Relaxed structures from a DFT study of interstitial Zn at the Sb core of the 90° Shockley partial in GaSb (F-43m)

They can include metastable forms and reference structures, such as a clean host or a free molecule. Learned potentials proposed many of the starting structures, and made any amorphous part.

The defect in the dipole's cell (Ga288Sb288Zn), relaxed in r2SCAN:
577
Lattice="21.2393 -21.3152 0.0118 23.7565 21.3152 -0.032 0 0 17.3492" pbc="T T T"
Sb 22.123 -18.21 0.015
Ga 24.598 -17.31 0.014
Sb 24.489 -14.655 0.009
Sb 16.978 -14.636 0.011
Ga 19.488 -13.749 0.014
Ga 26.955 -13.722 0.002
Sb 11.879 -11.089 0.017
Sb 19.446 -11.087 0.009
Sb 26.917 -11.082 -0.002
Ga 21.955 -10.206 0.005
Sb 21.983 -7.547 0.006
Ga 24.49 -6.657 0
Ga 31.909 -6.722 0.011
Ga 9.305 -6.619 0.017
Ga 16.984 -6.646 0
Sb 31.941 -4.078 0.003
Sb 39.189 -4.067 -0.001
Sb 9.215 -3.956 0.019
Sb 24.604 -3.996 -0.002
Ga 4.157 -3.104 0.017
Ga 19.653 -3.107 -0.001
Sb 20.006 -0.46 0
Sb 41.357 -0.466 -0.014
Ga 1.257 0.451 0.028
Sb 22.85 3.104 -0.005
Sb 38.358 3.084 -0.015
Sb 15.516 3.235 -0.002
Ga 33.061 3.913 0.041
Ga 25.375 4.009 -0.007
Ga 40.86 4.021 -0.01
Ga 17.993 4.058 -0.001
Sb 33.094 6.607 0.014
Sb 18.065 6.691 0.003
Sb 25.498 6.666 -0.005
Ga 28.02 7.546 -0.001
Ga 35.622 7.534 -0.017
Ga 20.548 7.568 -0.005
Sb 20.573 10.215 0
Sb 28.063 10.209 -0.003
Ga 15.608 11.049 0.02
Ga 23.062 11.105 -0.01
Ga 30.58 11.097 0.009
Sb 23.028 13.759 -0.013
Sb 30.557 13.766 -0.005
Ga 18.044 14.6 -0.005
Ga 25.52 14.653 -0.013
Sb 25.419 17.31 -0.02
Ga 20.396 18.185 -0.008
Sb 3.792 -0.448 0.096
Ga 8.605 0.43 0.077
Sb 15.581 13.686 0.06
Ga 34.435 -3.284 0.159
Ga 14.947 0.677 0.341
Sb 34.895 -0.705 0.606
Ga 12.66 0.664 1.34
Sb 13.229 -3.86 2.002
Sb 37.556 -0.575 1.989
Sb 11.878 3.155 2.023
Sb 30.627 -11.097 2.142
Ga 13.174 -6.549 2.094
Ga 15.857 -3.045 2.141
Sb 31.032 -0.525 2.102
Ga 26.273 0.458 2.096
Ga 42.564 0.467 2.133
Sb 26.632 3.104 2.149
Ga 36.945 3.905 2.126
Ga 7.034 4.055 2.121
Ga 14.288 4.149 2.132
Sb 36.886 6.604 2.15
Ga 9.419 7.591 2.095
Sb 21.669 17.275 2.141
Ga 24.135 18.189 2.146
Sb 23.815 20.849 2.149
Sb 18.392 -18.206 2.181
Ga 20.882 -17.297 2.187
Sb 20.753 -14.645 2.178
Sb 28.192 -14.622 2.152
Ga 15.667 -13.79 2.182
Ga 23.246 -13.759 2.175
Sb 15.655 -11.104 2.173
Sb 23.2 -11.104 2.17
Ga 33.126 -10.283 2.158
Ga 10.621 -10.16 2.192
Ga 18.179 -10.207 2.181
Ga 25.689 -10.207 2.171
Sb 33.112 -7.656 2.165
Sb 25.709 -7.556 2.168
Sb 10.635 -7.464 2.18
Sb 18.212 -7.535 2.187
Ga 20.74 -6.658 2.177
Ga 28.202 -6.68 2.159
Sb 5.461 -3.969 2.197
Sb 20.863 -3.995 2.182
Sb 28.287 -4.026 2.159
Ga 30.784 -3.183 2.179
Ga 37.98 -3.21 2.188
Ga 23.389 -3.094 2.166
Ga 7.968 -3.021 2.232
Sb 16.41 -0.43 2.242
Sb 23.722 -0.444 2.15
Ga 18.9 0.448 2.2
Sb 4.599 3.099 2.171
Sb 19.146 3.103 2.17
Ga 21.641 4.003 2.166
Ga 29.203 3.962 2.157
Sb 29.294 6.638 2.158
Sb 21.761 6.659 2.164
Sb 14.352 6.759 2.166
Ga 31.838 7.504 2.198
Ga 16.846 7.565 2.172
Ga 24.259 7.561 2.164
Sb 16.853 10.198 2.185
Sb 24.304 10.22 2.163
Sb 31.868 10.199 2.175
Ga 19.328 11.093 2.168
Ga 26.809 11.114 2.163
Sb 19.291 13.741 2.167
Sb 26.79 13.777 2.161
Ga 21.771 14.626 2.156
Ga 29.298 14.681 2.167
Ga 35.587 -6.808 2.266
Ga 5.095 0.458 2.252
Sb 34.291 3.006 2.271
Sb 35.554 -4.177 2.351
Sb 7.684 -0.357 2.415
Ga 33.463 0.443 2.507
Sb 12.669 -0.38 3.87
Zn 36.087 1.028 3.895
Ga 12.081 -2.974 4.226
Ga 38.917 0.393 4.202
Ga 10.674 4.109 4.221
Sb 10.658 6.738 4.248
Sb 16.958 -14.682 4.347
Sb 24.485 -14.656 4.344
Ga 19.474 -13.781 4.346
Ga 26.963 -13.765 4.336
Sb 19.441 -11.114 4.342
Sb 26.91 -11.119 4.334
Ga 14.393 -10.159 4.33
Ga 21.951 -10.224 4.34
Ga 29.392 -10.246 4.317
Sb 21.984 -7.563 4.338
Sb 29.385 -7.613 4.327
Sb 14.41 -7.465 4.303
Ga 31.884 -6.828 4.332
Ga 24.487 -6.661 4.334
Sb 31.889 -4.209 4.335
Sb 24.603 -4.004 4.329
Ga 19.618 -3.085 4.347
Ga 27.107 -3.109 4.327
Sb 27.38 -0.456 4.304
Sb 41.436 -0.502 4.304
Ga 29.878 0.425 4.274
Ga 1.266 0.457 4.333
Sb 38.244 3.039 4.318
Sb 15.435 3.1 4.274
Sb 22.864 3.106 4.33
Sb 8.208 3.228 4.324
Ga 17.921 3.986 4.332
Ga 25.391 4.006 4.321
Ga 40.827 3.959 4.311
Sb 18.034 6.64 4.338
Sb 25.513 6.669 4.324
Ga 20.522 7.535 4.331
Ga 35.625 7.513 4.337
Ga 13.13 7.604 4.333
Ga 28.037 7.56 4.322
Sb 13.122 10.227 4.337
Sb 20.559 10.188 4.33
Sb 28.088 10.233 4.325
Ga 23.047 11.09 4.332
Ga 30.611 11.143 4.335
Sb 23.015 13.745 4.33
Sb 30.622 13.831 4.328
Ga 18.058 14.618 4.34
Ga 25.505 14.639 4.327
Sb 25.393 17.294 4.322
Ga 20.461 18.16 4.326
Sb 22.134 -18.206 4.354
Ga 24.609 -17.305 4.353
Sb 11.879 -11.103 4.354
Ga 16.957 -6.608 4.352
Ga 9.389 -6.498 4.358
Sb 39.235 -4.044 4.356
Sb 17.044 -3.936 4.362
Sb 9.415 -3.789 4.36
Ga 4.121 -3.118 4.353
Sb 3.772 -0.459 4.354
Sb 19.983 -0.439 4.421
Ga 15.153 0.429 4.39
Ga 22.531 0.455 4.356
Sb 30.431 3.05 4.35
Sb 33.092 6.585 4.395
Ga 15.621 11.045 4.362
Sb 15.607 13.674 4.399
Ga 34.304 -3.254 4.508
Ga 33.049 3.886 4.451
Ga 8.795 0.662 4.69
Sb 33.857 -0.639 4.978
Ga 11.076 0.652 5.695
Sb 31.172 -0.656 6.297
Sb 37.731 -0.491 6.409
Sb 11.821 3.141 6.37
Ga 9.431 7.577 6.438
Sb 18.37 -18.212 6.525
Ga 20.867 -17.308 6.521
Sb 20.744 -14.653 6.52
Sb 28.191 -14.612 6.52
Ga 23.24 -13.768 6.515
Ga 15.708 -13.743 6.512
Sb 15.676 -11.073 6.493
Sb 23.191 -11.112 6.512
Sb 30.634 -11.1 6.483
Ga 10.621 -10.166 6.523
Ga 18.198 -10.198 6.508
Ga 25.681 -10.219 6.5
Ga 33.12 -10.245 6.516
Sb 25.696 -7.571 6.504
Sb 33.112 -7.617 6.524
Sb 10.633 -7.471 6.523
Sb 18.23 -7.536 6.502
Ga 20.753 -6.659 6.504
Ga 28.189 -6.708 6.498
Ga 13.169 -6.553 6.493
Sb 28.251 -4.066 6.501
Sb 5.434 -4.005 6.512
Sb 20.875 -4.001 6.499
Sb 13.216 -3.862 6.482
Ga 30.734 -3.243 6.479
Ga 37.977 -3.161 6.509
Ga 23.4 -3.101 6.5
Ga 7.927 -3.049 6.508
Sb 23.741 -0.452 6.511
Ga 26.246 0.476 6.489
Ga 42.589 0.464 6.492
Sb 4.599 3.114 6.513
Sb 19.122 3.093 6.504
Sb 26.614 3.119 6.499
Ga 14.305 4.006 6.46
Ga 21.632 3.989 6.495
Ga 29.166 4.001 6.49
Ga 37.037 4.007 6.537
Ga 7.045 4.068 6.521
Sb 14.33 6.655 6.48
Sb 21.754 6.651 6.499
Sb 29.278 6.665 6.5
Sb 36.952 6.67 6.505
Ga 16.815 7.529 6.506
Ga 24.258 7.545 6.494
Ga 31.817 7.538 6.532
Sb 16.842 10.171 6.527
Sb 24.301 10.205 6.498
Sb 31.86 10.221 6.511
Ga 19.324 11.066 6.499
Ga 26.806 11.094 6.495
Sb 19.3 13.713 6.496
Sb 26.778 13.755 6.494
Ga 21.773 14.626 6.506
Ga 29.283 14.651 6.491
Sb 21.679 17.28 6.509
Ga 24.146 18.199 6.499
Sb 23.869 20.866 6.499
Ga 35.596 -6.78 6.568
Sb 35.57 -4.145 6.626
Ga 15.809 -3.005 6.554
Sb 7.342 -0.434 6.614
Ga 4.864 0.453 6.562
Ga 18.67 0.452 6.58
Sb 34.525 3.062 6.616
Sb 16.069 -0.346 6.737
Ga 35.283 0.497 6.905
Sb 11.074 -0.412 8.203
Ga 30.096 0.445 8.532
Sb 14.444 -7.518 8.638
Ga 11.713 -3.004 8.552
Sb 27.52 -0.455 8.6
Sb 41.402 -0.471 8.646
Ga 38.921 0.445 8.565
Sb 30.459 3.085 8.633
Ga 10.688 4.088 8.557
Sb 10.649 6.715 8.605
Ga 13.133 7.558 8.644
Sb 22.127 -18.208 8.696
Ga 24.602 -17.307 8.69
Sb 24.492 -14.651 8.684
Sb 16.977 -14.637 8.687
Ga 19.487 -13.75 8.69
Ga 26.958 -13.717 8.676
Sb 11.879 -11.095 8.695
Sb 19.445 -11.088 8.684
Sb 26.922 -11.076 8.672
Ga 14.405 -10.196 8.667
Ga 21.955 -10.206 8.68
Ga 29.414 -10.207 8.651
Sb 29.428 -7.562 8.665
Sb 21.983 -7.547 8.68
Ga 24.489 -6.656 8.675
Ga 31.92 -6.698 8.686
Ga 9.303 -6.619 8.692
Ga 16.982 -6.647 8.674
Sb 39.211 -4.098 8.657
Sb 9.214 -3.955 8.695
Sb 17.102 -3.986 8.667
Sb 24.604 -3.996 8.674
Sb 31.966 -4.049 8.68
Ga 4.158 -3.106 8.699
Ga 19.652 -3.108 8.673
Ga 27.113 -3.097 8.664
Sb 20.005 -0.46 8.673
Ga 1.271 0.454 8.742
Ga 22.516 0.458 8.656
Sb 8.271 3.108 8.659
Sb 22.85 3.105 8.669
Sb 38.355 3.069 8.682
Sb 15.516 3.235 8.671
Ga 33.062 3.898 8.73
Ga 25.375 4.01 8.667
Ga 40.853 4.019 8.672
Ga 17.993 4.058 8.672
Sb 33.094 6.595 8.688
Sb 18.065 6.691 8.675
Sb 25.497 6.666 8.67
Ga 28.02 7.545 8.672
Ga 35.622 7.526 8.67
Ga 20.548 7.569 8.668
Sb 13.125 10.185 8.652
Sb 20.573 10.216 8.673
Sb 28.062 10.209 8.671
Ga 15.607 11.053 8.692
Ga 23.063 11.102 8.669
Ga 30.58 11.095 8.683
Sb 15.582 13.691 8.729
Sb 23.03 13.755 8.674
Sb 30.557 13.765 8.67
Ga 18.055 14.577 8.659
Ga 25.52 14.652 8.667
Sb 25.42 17.308 8.667
Ga 20.409 18.177 8.665
Ga 34.466 -3.252 8.848
Sb 3.801 -0.449 8.789
Ga 8.603 0.43 8.754
Ga 14.947 0.676 9.014
Sb 34.992 -0.675 9.353
Ga 12.66 0.664 10.013
Sb 37.619 -0.652 10.595
Sb 13.229 -3.861 10.677
Sb 11.878 3.155 10.697
Sb 28.192 -14.622 10.827
Ga 23.248 -13.755 10.849
Sb 15.651 -11.108 10.846
Sb 23.202 -11.1 10.845
Sb 30.627 -11.099 10.816
Ga 33.127 -10.287 10.83
Ga 25.692 -10.203 10.844
Sb 33.114 -7.662 10.834
Sb 25.714 -7.551 10.841
Ga 28.208 -6.672 10.831
Ga 13.174 -6.549 10.768
Sb 28.3 -4.016 10.83
Ga 38.003 -3.266 10.843
Ga 23.385 -3.094 10.839
Ga 15.857 -3.046 10.815
Sb 31.087 -0.495 10.779
Sb 23.711 -0.444 10.827
Ga 26.258 0.46 10.77
Ga 42.519 0.47 10.837
Sb 4.601 3.1 10.848
Sb 19.145 3.104 10.844
Sb 26.628 3.105 10.824
Ga 36.928 3.859 10.839
Ga 21.64 4.005 10.84
Ga 29.199 3.966 10.831
Ga 7.035 4.055 10.797
Ga 14.288 4.148 10.805
Sb 29.292 6.64 10.833
Sb 36.883 6.569 10.828
Sb 21.759 6.661 10.839
Sb 14.352 6.758 10.839
Ga 9.418 7.59 10.769
Ga 16.845 7.564 10.844
Ga 24.259 7.56 10.839
Sb 24.304 10.218 10.842
Sb 31.868 10.198 10.848
Ga 19.329 11.091 10.844
Ga 26.809 11.113 10.839
Sb 19.289 13.737 10.845
Sb 26.79 13.776 10.839
Ga 21.765 14.634 10.839
Ga 29.298 14.68 10.843
Sb 21.656 17.287 10.833
Ga 24.125 18.193 10.829
Sb 23.782 20.851 10.844
Sb 18.393 -18.193 10.861
Ga 20.883 -17.293 10.863
Sb 20.755 -14.641 10.854
Ga 15.657 -13.796 10.855
Ga 10.621 -10.16 10.866
Ga 18.176 -10.209 10.855
Sb 10.635 -7.464 10.854
Sb 18.21 -7.536 10.86
Ga 35.589 -6.816 10.942
Ga 20.738 -6.659 10.851
Sb 5.462 -3.971 10.876
Sb 20.86 -3.995 10.856
Ga 30.795 -3.153 10.851
Ga 7.968 -3.021 10.909
Sb 16.41 -0.43 10.915
Ga 18.899 0.448 10.873
Ga 5.1 0.458 10.939
Ga 31.838 7.502 10.871
Sb 16.853 10.197 10.856
Sb 35.56 -4.186 11.033
Sb 34.28 3.007 10.952
Sb 7.687 -0.357 11.095
Ga 33.537 0.44 11.255
Sb 12.671 -0.38 12.544
Ga 12.082 -2.975 12.9
Sb 41.229 -0.464 12.94
Ga 29.867 0.439 12.91
Ga 38.652 0.448 12.892
Sb 15.436 3.101 12.95
Ga 10.675 4.107 12.896
Sb 10.657 6.735 12.922
Sb 22.133 -18.205 13.029
Ga 24.608 -17.305 13.028
Sb 16.971 -14.652 13.018
Sb 24.483 -14.656 13.018
Ga 19.484 -13.761 13.019
Ga 26.961 -13.768 13.01
Sb 11.88 -11.105 13.026
Sb 19.447 -11.101 13.016
Sb 26.907 -11.123 13.008
Ga 29.388 -10.254 12.991
Ga 14.393 -10.159 13.004
Ga 21.956 -10.216 13.013
Sb 21.987 -7.557 13.011
Sb 29.379 -7.622 12.999
Sb 14.41 -7.465 12.977
Ga 31.878 -6.852 13.001
Ga 24.489 -6.658 13.007
Ga 16.957 -6.608 13.027
Ga 9.39 -6.498 13.032
Sb 31.875 -4.236 12.994
Sb 39.212 -4.064 13.042
Sb 24.603 -4.002 13.001
Sb 17.044 -3.936 13.037
Sb 9.418 -3.789 13.035
Ga 4.117 -3.118 13.03
Ga 19.616 -3.085 13.021
Ga 27.107 -3.108 12.994
Sb 3.759 -0.459 13.033
Sb 27.375 -0.454 12.973
Ga 1.247 0.456 13.017
Ga 22.524 0.456 13.032
Sb 22.861 3.106 13.005
Sb 30.428 3.058 13.025
Sb 38.318 3.095 12.99
Sb 8.209 3.227 13
Ga 17.921 3.986 13.006
Ga 25.387 4.007 12.995
Ga 40.843 4.004 12.985
Sb 18.034 6.641 13.012
Sb 25.513 6.669 13
Ga 20.521 7.537 13.008
Ga 35.625 7.511 13.004
Ga 13.129 7.599 13.007
Ga 28.036 7.561 12.997
Sb 13.119 10.221 13.01
Sb 20.556 10.191 13.01
Sb 28.088 10.233 13
Ga 15.619 11.031 13.036
Ga 23.044 11.093 13.009
Ga 30.611 11.142 13.007
Sb 23.01 13.749 13.009
Sb 30.624 13.831 13.002
Ga 18.051 14.603 13.023
Ga 25.501 14.64 13.003
Sb 25.388 17.296 13
Ga 20.408 18.199 12.996
Sb 19.978 -0.438 13.096
Ga 15.154 0.429 13.065
Ga 33.048 3.899 13.124
Sb 33.088 6.594 13.071
Sb 15.603 13.657 13.074
Ga 34.286 -3.294 13.196
Ga 8.801 0.662 13.366
Sb 33.788 -0.699 13.698
Ga 11.081 0.653 14.37
Sb 31.148 -0.676 14.929
Sb 11.822 3.143 15.045
Ga 30.734 -3.276 15.142
Sb 37.648 -0.491 15.128
Ga 42.478 0.451 15.126
Ga 14.306 4.007 15.135
Ga 9.429 7.573 15.112
Sb 18.365 -18.206 15.19
Ga 20.863 -17.309 15.193
Sb 20.742 -14.653 15.192
Sb 28.19 -14.614 15.194
Ga 23.238 -13.769 15.189
Ga 15.706 -13.742 15.185
Sb 15.675 -11.072 15.169
Sb 23.19 -11.113 15.186
Sb 30.63 -11.106 15.157
Ga 33.117 -10.255 15.191
Ga 10.621 -10.164 15.193
Ga 18.197 -10.197 15.182
Ga 25.679 -10.221 15.175
Sb 25.694 -7.572 15.177
Sb 33.107 -7.63 15.197
Sb 10.635 -7.47 15.197
Sb 18.229 -7.535 15.177
Ga 35.593 -6.805 15.245
Ga 20.753 -6.658 15.179
Ga 28.187 -6.713 15.17
Ga 13.171 -6.553 15.167
Sb 28.245 -4.069 15.17
Sb 5.436 -4.006 15.184
Sb 20.875 -4 15.174
Sb 13.218 -3.862 15.157
Ga 37.953 -3.156 15.189
Ga 23.4 -3.1 15.173
Ga 7.929 -3.05 15.181
Ga 15.81 -3.005 15.23
Sb 23.739 -0.452 15.185
Ga 4.869 0.453 15.23
Ga 26.242 0.477 15.158
Sb 4.599 3.113 15.187
Sb 19.121 3.093 15.18
Sb 26.609 3.119 15.172
Ga 21.631 3.989 15.171
Ga 29.16 4.004 15.161
Ga 37.031 3.997 15.184
Ga 7.045 4.067 15.196
Sb 14.33 6.656 15.156
Sb 21.754 6.65 15.174
Sb 29.277 6.667 15.175
Sb 36.949 6.663 15.171
Ga 16.816 7.527 15.182
Ga 24.258 7.545 15.169
Ga 31.813 7.546 15.206
Sb 16.842 10.169 15.203
Sb 24.301 10.204 15.171
Sb 31.859 10.226 15.186
Ga 19.321 11.07 15.18
Ga 26.806 11.094 15.17
Sb 19.291 13.719 15.183
Sb 26.779 13.755 15.167
Ga 21.76 14.644 15.175
Ga 29.284 14.651 15.164
Sb 21.653 17.303 15.171
Ga 24.127 18.205 15.169
Sb 23.795 20.867 15.153
Sb 35.562 -4.176 15.304
Sb 7.346 -0.434 15.285
Ga 18.669 0.452 15.257
Sb 34.514 3.066 15.287
Sb 16.068 -0.345 15.413
Ga 35.198 0.487 15.58
Sb 11.076 -0.411 16.877
Ga 11.714 -3.004 17.227
Ga 30.103 0.449 17.198
Ga 10.688 4.088 17.232
Ga 14.406 -10.194 17.343
Ga 29.408 -10.216 17.326
Sb 29.417 -7.574 17.34
Sb 14.446 -7.517 17.314
Sb 17.104 -3.985 17.343
Ga 27.114 -3.099 17.337
Sb 27.525 -0.456 17.26
Ga 22.519 0.457 17.332
Ga 38.864 0.453 17.267
Sb 8.271 3.108 17.333
Sb 30.46 3.088 17.301
Sb 10.649 6.715 17.28
Ga 13.132 7.558 17.321
Sb 13.124 10.186 17.33
